With PBE, we obtain for ordered Ga0.4Al0.6As0.6Sb0.4 (R3m) (remark: doubtful: it includes the strain energy of another functional's geometry) a formation energy of -0.3 eV atom⁻¹.

With PBEsol, we obtain for Ba2PbHfO6 (P4/mmm) (remark: doubtful: it includes the strain energy of another functional's geometry) a formation energy of -2.6 eV atom⁻¹.

Calculations on lanthanum lutetium oxide (P21/m) with PBE (remark: doubtful: it includes the strain energy of another functional's geometry) yield a formation energy of -3.5 eV atom⁻¹.

With SevenNet-l3i5 (machine-learned potential), we obtain for BaPbZr2O6 (Pmm2) a formation energy of -2.8 eV atom⁻¹.

With r2SCAN+D4, we obtain for ordered AlP0.25As0.5Sb0.25 (R3m) a formation energy of -0.5 eV atom⁻¹.

Calculations on TaFe2 (Fd-3m) with PBEsol yield a formation energy of -0.2 eV atom⁻¹. Experiment gives TaFe2 (P63/mmc) a formation enthalpy of -57.8 kJ/mol.

Calculations on PtInGa (F-43m) with PBEsol yield a formation energy of -0.5 eV atom⁻¹.

Calculations on AuLuSSe (R3m) with PBE+D3 (remark: doubtful: it includes the strain energy of another functional's geometry) yield a formation energy of -1.0 eV atom⁻¹.

With AM05, we obtain for RhNiAl2 (P4/mmm) (remark: doubtful: it includes the strain energy of another functional's geometry) a formation energy of -0.9 eV atom⁻¹.

Calculations on ordered Ta0.25Nb0.75Co2 (P3m1) (FM) with LDA (remark: doubtful: it includes the strain energy of another functional's geometry) yield a formation energy of -0.3 eV atom⁻¹.

Calculations on VPt3SSe7 (P3m1) with PBE (remark: doubtful: it includes the strain energy of another functional's geometry) yield a formation energy of -0.4 eV atom⁻¹.

With LDA, we obtain for ordered PbZr0.5Ti0.5O3 (P4/mmm) (remark: doubtful: it includes the strain energy of another functional's geometry) a formation energy of -2.6 eV atom⁻¹.

Calculations on IrCuAl3 (P3m1) with PBEsol yield a formation energy of -0.6 eV atom⁻¹.

Calculations on CuTaO3 (R-3c) with PBEsol yield a formation energy of -2.1 eV atom⁻¹.

With LDA, we obtain for MnFePtCo (P4mm) (remark: doubtful: it includes the strain energy of another functional's geometry) a formation energy of 0.1 eV atom⁻¹.

Calculations on 2H-tungsten ditelluride with LDA yield a formation energy of -0.1 eV atom⁻¹. Measurements on WTe2 (Pmn21) find a formation enthalpy of -38 kJ/mol (single crystal, 298.15 K, fluorine combustion calorimetry).